crystal	space group	functional	result
rhombohedral YPtAl4Ge2	R-3m	r²SCAN	4d orbital population per Y atom (occupied states) 2.0; normalized first moment of the occupied Y 4d projected density of states about EF -2.93 eV; 5d orbital population per Pt atom (occupied states) 9.0; normalized first moment of the occupied Pt 5d projected density of states about EF -4.84 eV; 3p orbital population per Al atom (occupied states) 2.0; normalized first moment of the occupied Al 3p projected density of states about EF -4.27 eV
Pb2V2O5(SeO3)2	P-1	r²SCAN	6s orbital population per Pb atom (occupied states) 1.9; normalized first moment of the occupied Pb 6s projected density of states about the VBM -5.15 eV; 6p orbital population per Pb atom (occupied states) 0.8; normalized first moment of the occupied Pb 6p projected density of states about the VBM -3.21 eV; 3d orbital population per V atom (occupied states) 2.9; normalized first moment of the occupied V 3d projected density of states about the VBM -3.38 eV
PtBr2Cl6	C2/c	r2SCAN+rVV10	5d orbital population per Pt atom (occupied states) 8.0; normalized first moment of the occupied Pt 5d projected density of states about the VBM -4.46 eV; 4p orbital population per Br atom (occupied states) 4.9; normalized first moment of the occupied Br 4p projected density of states about the VBM -2.09 eV; 3p orbital population per Cl atom (occupied states) 5.2; normalized first moment of the occupied Cl 3p projected density of states about the VBM -3.02 eV
triclinic C24H12B2N4S4	P-1	r2SCAN+rVV10	2p orbital population per C atom (occupied states) 2.7; normalized first moment of the occupied C 2p projected density of states about the VBM -5.03 eV; 1s orbital population per H atom (occupied states) 0.7; normalized first moment of the occupied H 1s projected density of states about the VBM -5.80 eV; 2p orbital population per B atom (occupied states) 2.0; normalized first moment of the occupied B 2p projected density of states about the VBM -3.29 eV
monoclinic Sr2AgBr5	C2/c	r2SCAN+rVV10	4d orbital population per Ag atom (occupied states) 9.9; normalized first moment of the occupied Ag 4d projected density of states about the VBM -2.52 eV; 4p orbital population per Br atom (occupied states) 5.7; normalized first moment of the occupied Br 4p projected density of states about the VBM -2.65 eV
beta-Si3N4	P63/m	r²SCAN	3p orbital population per Si atom (occupied states) 1.1; normalized first moment of the occupied Si 3p projected density of states about the VBM -5.44 eV; 2p orbital population per N atom (occupied states) 4.6; normalized first moment of the occupied N 2p projected density of states about the VBM -4.13 eV
rhombohedral Sc4MnGa3	R-3m	r²SCAN	4p orbital population per Ga atom (occupied states) 2.6; normalized first moment of the occupied Ga 4p projected density of states about EF -2.35 eV
rhombohedral IrNb3(PO4)6	R3	r²SCAN	2p orbital population per O atom (occupied states) 5.0; normalized first moment of the occupied O 2p projected density of states about the VBM -5.16 eV
monoclinic AuSnAsTe3	P21/m	r2SCAN+rVV10	5d orbital population per Au atom (occupied states) 9.7; normalized first moment of the occupied Au 5d projected density of states about the VBM -4.41 eV; 5s orbital population per Sn atom (occupied states) 1.9; normalized first moment of the occupied Sn 5s projected density of states about the VBM -6.25 eV; 5p orbital population per Sn atom (occupied states) 2.0; normalized first moment of the occupied Sn 5p projected density of states about the VBM -3.69 eV
monoclinic Ba2CePaSb4	P2/m	r2SCAN+rVV10	5p orbital population per Ba atom (occupied states) 6.0; normalized first moment of the occupied Ba 5p projected density of states about the VBM -13.58 eV; 5d orbital population per Ce atom (occupied states) 1.9; 4f orbital population per Ce atom (occupied states) 1.2; normalized first moment of the occupied Ce 4f projected density of states about the VBM -0.09 eV; 6d orbital population per Pa atom (occupied states) 2.9
K2LaTa5O15	P4/mbm	r²SCAN	3p orbital population per K atom (occupied states) 6.0; normalized first moment of the occupied K 3p projected density of states about the VBM -11.53 eV; 5d orbital population per La atom (occupied states) 1.1; normalized first moment of the occupied La 5d projected density of states about the VBM -2.79 eV; 4f orbital population per La atom (occupied states) 0.2; normalized first moment of the occupied La 4f projected density of states about the VBM -1.61 eV
hexagonal YPd6Ga4	P-6m2	r²SCAN	4d orbital population per Y atom (occupied states) 1.8; normalized first moment of the occupied Y 4d projected density of states about EF -2.66 eV; 4d orbital population per Pd atom (occupied states) 9.3; normalized first moment of the occupied Pd 4d projected density of states about EF -3.38 eV; 4s orbital population per Ga atom (occupied states) 1.2; normalized first moment of the occupied Ga 4s projected density of states about EF -6.92 eV
triclinic C11H14N2OS	P-1	r2SCAN+rVV10	2p orbital population per N atom (occupied states) 3.6; normalized first moment of the occupied N 2p projected density of states about the VBM -6.10 eV; 3p orbital population per S atom (occupied states) 4.4; normalized first moment of the occupied S 3p projected density of states about the VBM -1.19 eV
monoclinic Ce2Cu2Cd	C2/m	r²SCAN	4d orbital population per Cd atom (occupied states) 9.9; normalized first moment of the occupied Cd 4d projected density of states about EF -8.87 eV
monoclinic Ca2CdSnCl8	P2/m	r2SCAN+rVV10	4d orbital population per Cd atom (occupied states) 10; normalized first moment of the occupied Cd 4d projected density of states about the VBM -7.73 eV; 5s orbital population per Sn atom (occupied states) 2.0; normalized first moment of the occupied Sn 5s projected density of states about the VBM -4.41 eV; 5p orbital population per Sn atom (occupied states) 1.3; 3p orbital population per Cl atom (occupied states) 5.7
cubic MnAgAuAl	F-43m	r²SCAN	3d orbital population per Mn atom (occupied states) 5.5; normalized first moment of the occupied Mn 3d projected density of states about EF -3.40 eV; 4d orbital population per Ag atom (occupied states) 9.8; normalized first moment of the occupied Ag 4d projected density of states about EF -5.74 eV; 5d orbital population per Au atom (occupied states) 9.6; normalized first moment of the occupied Au 5d projected density of states about EF -5.59 eV
monoclinic Sr2NdSbO6	P21/c	r²SCAN	5d orbital population per Nd atom (occupied states) 1.3; normalized first moment of the occupied Nd 5d projected density of states about the VBM -2.13 eV; 5s orbital population per Sb atom (occupied states) 0.7; normalized first moment of the occupied Sb 5s projected density of states about the VBM -6.94 eV; 5p orbital population per Sb atom (occupied states) 1.1; normalized first moment of the occupied Sb 5p projected density of states about the VBM -3.75 eV
orthorhombic CsTl2PbCl5	Immm	r2SCAN+rVV10	5p orbital population per Cs atom (occupied states) 6.0; normalized first moment of the occupied Cs 5p projected density of states about the VBM -7.86 eV; 6s orbital population per Tl atom (occupied states) 2.0; normalized first moment of the occupied Tl 6s projected density of states about the VBM -3.87 eV; 6p orbital population per Tl atom (occupied states) 0.7; 6s orbital population per Pb atom (occupied states) 1.9
Ca2Ni3Cu4	Fmmm	r²SCAN	3d orbital population per Ni atom (occupied states) 9.0; normalized first moment of the occupied Ni 3d projected density of states about EF -1.59 eV; 3d orbital population per Cu atom (occupied states) 9.8; normalized first moment of the occupied Cu 3d projected density of states about EF -2.98 eV
orthorhombic Au3In2Ge	Cmc21	r²SCAN	5d orbital population per Au atom (occupied states) 9.6; normalized first moment of the occupied Au 5d projected density of states about EF -4.90 eV; 5s orbital population per In atom (occupied states) 1.4; normalized first moment of the occupied In 5s projected density of states about EF -5.12 eV; 5p orbital population per In atom (occupied states) 1.9; normalized first moment of the occupied In 5p projected density of states about EF -3.99 eV
tetragonal YIrCuGe2	I-4m2	r²SCAN	4d orbital population per Y atom (occupied states) 2.1; normalized first moment of the occupied Y 4d projected density of states about EF -2.76 eV; 5d orbital population per Ir atom (occupied states) 8.2; normalized first moment of the occupied Ir 5d projected density of states about EF -3.08 eV; 3d orbital population per Cu atom (occupied states) 9.7; normalized first moment of the occupied Cu 3d projected density of states about EF -3.57 eV
rhombohedral Cu6Zn8Si	R-3	r²SCAN	3d orbital population per Cu atom (occupied states) 9.8; normalized first moment of the occupied Cu 3d projected density of states about EF -3.60 eV; 3d orbital population per Zn atom (occupied states) 10; normalized first moment of the occupied Zn 3d projected density of states about EF -7.41 eV; 3p orbital population per Si atom (occupied states) 3.6; normalized first moment of the occupied Si 3p projected density of states about EF -3.98 eV
trigonal Rb3Pb2PaO6	P-3m1	r²SCAN	4p orbital population per Rb atom (occupied states) 5.9; normalized first moment of the occupied Rb 4p projected density of states about the VBM -9.73 eV; 6s orbital population per Pb atom (occupied states) 1.6; normalized first moment of the occupied Pb 6s projected density of states about the VBM -6.08 eV; 6p orbital population per Pb atom (occupied states) 1.4; normalized first moment of the occupied Pb 6p projected density of states about the VBM -2.11 eV
SrZrGe2O7	C2	r²SCAN	2p orbital population per O atom (occupied states) 5.0; normalized first moment of the occupied O 2p projected density of states about the VBM -1.93 eV